Calculated properties

[optB88-vdW//r2SCAN+rVV10] pristine Ru(0001), bis(ethylcyclopentadienyl)ruthenium adsorbed on a full inhibitor layer of (3-aminopropyl)triethoxysilane (bound by APTES → SiC9H22NO3* + ½ H2; 1.3 per nm²), less one molecule per cell,, cell footprint 1.57 nm² (remark: not checked against measurements): molecular adsorption energy (negative if bound) = -1.43 eV
[rev-vdW-DF2//r2SCAN+rVV10] bare Cu(111), reaction Ru(tmm)(CO)3 → Ru(tmm)(CO)2* + CO* (Ru(tmm)(CO)3 = tricarbonyl(trimethylenemethane)ruthenium) at a full inhibitor layer of (dimethylamino)dimethyl(octyl)silane (bound by SiMe2(nOct)(NMe2) → SiC12H28N* + ½ H2; 1.3 per nm²), 1.48 nm² cell (remark: not checked against measurements; the inhibitors move aside, over an unknown barrier; the top may be a constrained point on the way into the layer): saddle-point energy relative to the isolated reactants = 0.60 eV, ΔETS, inhibited minus uninhibited surface, each at its best site = 0.65 eV
[transition-state theory on optB88-vdW//r2SCAN+rVV10] amorphous HfO2 with 6.7 OH per 100 Å² of surface, reaction [C6H6N]* + Hf(OiPr)4 → OiPr* + [C6H6N]Hf(OiPr)3 (Hf(OiPr)4 = tetraisopropoxohafnium) at a full inhibitor layer of aniline (bound by aniline + OH* → C6H6N* + H2O; 4.2 per nm²), A = 1.19 nm², P = 10 Pa (remark: not checked against measurements; crowded by its periodic images; from a constrained structure, not a true saddle; one patch of a glass that a learned potential made; the separated products may be too high; with estimated vibrations): log10 of the net turnover frequency in s⁻¹ at 150 °C, neglecting competing reactions = -9.6, log10 of the net turnover frequency in s⁻¹ at 250 °C, neglecting competing reactions = -8.7, log10 of the net turnover frequency in s⁻¹ at 350 °C, neglecting competing reactions = -8.1
[r2SCAN+rVV10] bare TiN(100) surface, reaction MoCl5 → MoCl4* + Cl* at a full inhibitor layer of 1,2-ethanedithiol (bound by ethanedithiol → C2H5S2* + ½ H2; 3.4 per nm²), cell footprint 1.78 nm² (remark: not checked against measurements; other bonds change too; the inhibitors move aside, over an unknown barrier; the reference layer relaxed to a lower form; the top may be a constrained point on the way into the layer): saddle-point energy relative to the isolated reactants = -1.57 eV, ΔETS, inhibited minus uninhibited surface, each at its best site = 4.06 eV
[r2SCAN+rVV10] pristine W(110), reaction MoCp2H2 → C10H11Mo* + H* (by C-H scission; MoCp2H2 = bis(cyclopentadienyl)dihydridomolybdenum) at a full inhibitor layer of aniline (bound by aniline → C6H6N* + ½ H2; 2.7 per nm²), cell footprint 1.48 nm² (remark: an unconfirmed saddle; the inhibitors move aside, over an unknown barrier): Bader atomic charge of the C atom taking part in the reaction, at the transition state = -0.31 e, Bader atomic charge of the H atom taking part in the reaction, at the transition state = -0.08 e
[transition-state theory on ωB97M-V//r2SCAN+rVV10] methylated amorphous SiO2 (a model of SiOCH), with 2.8 Si-CH3 and 1.4 OH per nm², carrying the product of O-H* + CoCp(CO)2 → O-Co(CO)2* + CpH, H2 adsorbed, cell footprint 1.45 nm² (remark: not checked against measurements; a structure isn't fully relaxed; one patch of a glass that a learned potential made; the slab may have a lower form): base-10 logarithm of the rate constant for desorption of the intact molecule in s⁻¹ at 150 °C = 12.5, base-10 logarithm of the rate constant for desorption of the intact molecule in s⁻¹ at 250 °C = 12.9
[transition-state theory on HSE06-D3(BJ)//r2SCAN+rVV10] wurtzite CoO(0001) with 5.7 bridging OH per nm² (a model of cobalt's native oxide), carrying the product of RuCp2 → C10H9Ru* + H* (by C-H scission, and then H2O leaves to the gas, taking the surface's OH with it), reaction Ru(C5H5)(C5H4)* + H2 → RuH(C5H4)* + CpH, 1.40 nm² cell, gas at 10 Pa (remark: not checked against measurements; the precursor's own reaction is doubtful): Arrhenius activation energy of the reaction from the adsorbed state at 250 °C = 1.96 eV, common logarithm of the forward reaction rate coefficient (per second, from the adsorbed state) at 250 °C = -7.7, log10 of the reverse rate constant in s⁻¹ at 250 °C = 12.5, Arrhenius desorption energy E_des of the gaseous product, T = 250 °C = 1.04 eV, log10[k_des(product) (s⁻¹)] at 250 °C = 7.8, log10 of the probability of reaction per gas-surface collision at 250 °C = -25.1
[r2SCAN+rVV10] Cu2O(100) with 5.6 bridging OH per nm² (a model of copper's native oxide), carrying the product of O-H* + Ru(EtCp)(dmpd) → O-Ru(EtCp)* + Hdmpd, reaction Ru(EtCp)* + H2 → RuH(EtCp)* + H* (with that H on an atom that held the fragment), cell footprint 1.43 nm² (remark: the precursor's own reaction is doubtful): Bader atomic charge of the O atom taking part in the reaction, at the transition state = -1.06 e, Bader atomic charge of the Ru atom taking part in the reaction, at the transition state = 0.72 e
[transition-state theory on r2SCAN+rVV10] bare Mo(110), tris(tert-butoxy)(hydroxy)silane adsorbed on a full inhibitor layer of aniline (bound by aniline → C6H6N* + ½ H2; 2.6 per nm²), less one molecule per cell,, 1.54 nm² cell (remark: not checked against measurements; with estimated vibrations): Arrhenius activation energy Ea,des for desorption of the intact molecule, T = 250 °C = 1.34 eV, log10 of the desorption prefactor of the molecularly adsorbed species in s⁻¹ at 250 °C = 19.7, base-10 logarithm of the rate constant for desorption of the intact molecule in s⁻¹ at 150 °C = 3.7, base-10 logarithm of the rate constant for desorption of the intact molecule in s⁻¹ at 250 °C = 6.7, base-10 logarithm of the rate constant for desorption of the intact molecule in s⁻¹ at 350 °C = 8.8
[transition-state theory on r2SCAN+rVV10] disordered RuO2 layer on Ru(0001), with 3.8 OH per nm² (a model of ruthenium's native oxide), reaction C4H12NOSi* + H2 → C4H13NOSi + H* at a full inhibitor layer of bis(dimethylamino)dimethylsilane (bound by SiMe2(NMe2)2 + H* → SiC4H12N* + C2H7N; 1.9 per nm²), A = 1.57 nm², P = 10 Pa (remark: this method missed its lab check on layers' densities and losses; one patch of a glass that a learned potential made; the reference surface relaxed to a lower form; the surface rearranged as it relaxed): log10[k_des(product) (s⁻¹)] at 250 °C = 4.9, log10 of the probability of reaction per gas-surface collision at 250 °C = -5.6
[transition-state theory on r2SCAN+rVV10] Si(100)-(2×1), with one H on each dimer atom, carrying the product of Si-H* + Ru(cymene)(chd) → Si-Ru(cymene)(chd·H)*, H2 adsorbed, cell footprint 1.18 nm² (remark: not checked against measurements; the precursor's own reaction is doubtful): log10 of the desorption prefactor of the molecularly adsorbed species in s⁻¹ at 250 °C = 11.9, base-10 logarithm of the rate constant for desorption of the intact molecule in s⁻¹ at 150 °C = 12.2, base-10 logarithm of the rate constant for desorption of the intact molecule in s⁻¹ at 250 °C = 12.2, base-10 logarithm of the rate constant for desorption of the intact molecule in s⁻¹ at 350 °C = 12.1, base-10 logarithm of the rate constant for desorption of the intact molecule in s⁻¹ at 450 °C = 12.1
[transition-state theory on rev-vdW-DF2//r2SCAN+rVV10] bare W-terminated WC(0001), MoO2Cl2 adsorbed on a full inhibitor layer of (dimethylamino)trimethylsilane (bound by SiMe3(NMe2) → SiC4H12N* + CH3*; 1.1 per nm²), cell footprint 0.88 nm² (remark: not checked against measurements; with estimated vibrations): Arrhenius activation energy Ea,des for desorption of the intact molecule, T = 400 °C = 3.39 eV, base-10 logarithm of the rate constant for desorption of the intact molecule in s⁻¹ at 250 °C = -14.3, base-10 logarithm of the rate constant for desorption of the intact molecule in s⁻¹ at 400 °C = -7.0, base-10 logarithm of the rate constant for desorption of the intact molecule in s⁻¹ at 550 °C = -2.4
[optB88-vdW//r2SCAN+rVV10] amorphous WO3 with 4.1 OH per nm² (a model of tungsten's native oxide), carrying the product of MoO2(acac)2 → MoO2(acac)* + acac*, reaction MoO2(acac)* + H2 → (MoO2(acac)·H2)* (with its H-H bond parted), cell footprint 1.46 nm² (remark: not checked against measurements; one patch of a glass that a learned potential made; other bonds change too; the path was followed in a higher electronic state; the precursor's own reaction is doubtful): reaction energy with the products still adsorbed, referenced to the separated reactants = 0.03 eV
[r2SCAN+rVV10] bare cubic TaN(100), distorted, reaction MoO2(acac)2 → C10H13MoO6* + H* (by C-H scission, on the surface's metal atoms; MoO2(acac)2 = bis(acetylacetonato)dioxomolybdenum), 1.54 nm² cell (remark: this method missed its lab check on barriers; a structure isn't fully relaxed; crowded by its periodic images; its electronic state is in doubt; other bonds change too; the adsorbed molecule has a nearly broken bond; the ideal slab's distortion is peculiar to this cell): transition-state energy relative to the adsorbed state = 0.58 eV
[transition-state theory on r2SCAN+rVV10] bare β-Mo2N(001), reaction SiMe3(NMe2) → SiMe3* + NMe2* (SiMe3(NMe2) = (dimethylamino)trimethylsilane), 1.44 nm² cell, gas at 10 Pa (remark: this method missed its lab check on sticking probabilities; r2SCAN+rVV10's magnetism here may be an artefact; the path was followed in a higher electronic state; the product can fall back, so it assumes a further step that takes 1 s; the slab has a lower form; with estimated vibrations): log10 of the net turnover frequency in s⁻¹ at 150 °C, neglecting competing reactions = 0.1, log10 of the net turnover frequency in s⁻¹ at 250 °C, neglecting competing reactions = -0.5, log10 of the net turnover frequency in s⁻¹ at 350 °C, neglecting competing reactions = -2.9, log10 of the net turnover frequency in s⁻¹ at 450 °C, neglecting competing reactions = -4.7
[transition-state theory on optB88-vdW//r2SCAN+rVV10] β-Si3N4(0001) surface with OH and NH densities of 6.0 and 6.0 nm⁻², respectively, reaction O-[C4H12NSi]* + MoCl5 → O-MoCl4* + [C4H12NSi]Cl at a full inhibitor layer of bis(dimethylamino)dimethylsilane (bound by SiMe2(NMe2)2 + H* → SiC4H12N* + C2H7N; 2.0 per nm²), A = 1.50 nm², P = 10 Pa (remark: not checked against measurements; an unconfirmed saddle; the slab has a lower form; with estimated vibrations): common logarithm of the forward reaction rate coefficient (per second, from the adsorbed state) at 400 °C = -14.8